First-principles data

crystal, symmetry, system, experiment, theory, result
Cu, Fm-3m, "(001)-oriented surface, 14.3 Å thin film", "work function = 4.6 eV (single crystal, (001) face)", BLYP, electron work function 4.29 eV
Li2FeCoO4, C2/m, -, -, MACE-MPA-0 (machine-learned potential), cell volume per atom 9.2 Å³ per atom